Calculated properties

K2EuSi4O10 (P-1) by r2SCAN meta-GGA => K 3p orbital occupancy per atom 6.0, DOS-weighted average of E − E_VBM over occupied K 3p states -16.10 eV, Eu 5d orbital occupancy per atom 0.8, DOS-weighted average of E − E_VBM over occupied Eu 5d states -6.60 eV, Eu 4f orbital occupancy per atom 6.9, DOS-weighted average of E − E_VBM over occupied Eu 4f states -0.16 eV
monoclinic C14H19NO3 (No. 9) by r2SCAN+rVV10 => N 2p orbital occupancy per atom 3.8, DOS-weighted average of E − E_VBM over occupied N 2p states -5.51 eV
RbTl2Br4 (P2/m) by r2SCAN+rVV10 => Rb 4p orbital occupancy per atom 6.0, DOS-weighted average of E − E_VBM over occupied Rb 4p states -10.21 eV, Tl 6s orbital occupancy per atom 1.8, DOS-weighted average of E − E_VBM over occupied Tl 6s states -4.23 eV, Tl 6p orbital occupancy per atom 0.9, Br 4p orbital occupancy per atom 5.4
Ca4Au3Sn (R-3m) by r2SCAN meta-GGA => Au 5d orbital occupancy per atom 9.8, occupied Au 5d band center relative to the Fermi level -4.67 eV, Sn 5s orbital occupancy per atom 1.7, occupied Sn 5s band center relative to the Fermi level -7.20 eV, Sn 5p orbital occupancy per atom 4.1, occupied Sn 5p band center relative to the Fermi level -1.69 eV
tetragonal Ag6 In1 Sb1 (No. 123) by r2SCAN meta-GGA => Sb 5s orbital occupancy per atom 1.8, occupied Sb 5s band center relative to the Fermi level -9.40 eV, Sb 5p orbital occupancy per atom 3.9, occupied Sb 5p band center relative to the Fermi level -3.37 eV
monoclinic Ba1 Cs1 P1 Te4 (No. 11) by r2SCAN+rVV10 => Te 5s orbital occupancy per atom 1.9, DOS-weighted average of E − E_VBM over occupied Te 5s states -10.33 eV, Te 5p orbital occupancy per atom 4.6, DOS-weighted average of E − E_VBM over occupied Te 5p states -1.79 eV
monoclinic Ba3 Bi3 Ge2 (No. 12) by r2SCAN+rVV10 => Ba 5p orbital occupancy per atom 6.0, occupied Ba 5p band center relative to the Fermi level -13.87 eV, Ge 4s orbital occupancy per atom 1.6, occupied Ge 4s band center relative to the Fermi level -8.09 eV, Ge 4p orbital occupancy per atom 3.1, Bi 6s orbital occupancy per atom 1.8
Ti4CuSnC2 (P-6m2) by r2SCAN meta-GGA => Sn 5p orbital occupancy per atom 2.9, C 2p orbital occupancy per atom 3.4, occupied C 2p band center relative to the Fermi level -3.57 eV
ZrInAl2 (P4/mmm) by r2SCAN meta-GGA => Al 3p orbital occupancy per atom 2.0, occupied Al 3p band center relative to the Fermi level -4.05 eV
monoclinic H6 K5 Na1 (No. 12) by r2SCAN meta-GGA => K 3p orbital occupancy per atom 6.0, DOS-weighted average of E − E_VBM over occupied K 3p states -12.88 eV, H 1s orbital occupancy per atom 1.6, DOS-weighted average of E − E_VBM over occupied H 1s states -0.41 eV
trigonal Br6 Na2 U1 (No. 164) by r2SCAN+U => U 6d orbital occupancy per atom 2.2, U 5f orbital occupancy per atom 2.8, DOS-weighted average of E − E_VBM over occupied U 5f states -0.66 eV, Br 4p orbital occupancy per atom 5.4, DOS-weighted average of E − E_VBM over occupied Br 4p states -1.70 eV
monoclinic Ba1 O8 V2 Zr1 (No. 12) by r2SCAN meta-GGA => O 2p orbital occupancy per atom 4.9, DOS-weighted average of E − E_VBM over occupied O 2p states -1.80 eV
monoclinic Ac1 Rb2 S4 Y1 (No. 10) by r2SCAN+rVV10 => S 3p orbital occupancy per atom 4.9, DOS-weighted average of E − E_VBM over occupied S 3p states -1.12 eV
tetragonal zinc cadmium selenocyanate (CdZn(SeCN)4) (No. 82) by r2SCAN meta-GGA => Cd 4d orbital occupancy per atom 10, DOS-weighted average of E − E_VBM over occupied Cd 4d states -7.51 eV, Zn 3d orbital occupancy per atom 9.9, DOS-weighted average of E − E_VBM over occupied Zn 3d states -5.34 eV, C 2p orbital occupancy per atom 2.1, DOS-weighted average of E − E_VBM over occupied C 2p states -3.97 eV
hexagonal Cu1 Se7 Sn1 Tb3 (No. 173) by r2SCAN meta-GGA => Se 4p orbital occupancy per atom 4.6, DOS-weighted average of E − E_VBM over occupied Se 4p states -2.51 eV
monoclinic Cl6 Pt1 Sr1 (No. 15) by r2SCAN+rVV10 => Pt 5d orbital occupancy per atom 8.0, DOS-weighted average of E − E_VBM over occupied Pt 5d states -3.55 eV, Cl 3p orbital occupancy per atom 5.4, DOS-weighted average of E − E_VBM over occupied Cl 3p states -2.08 eV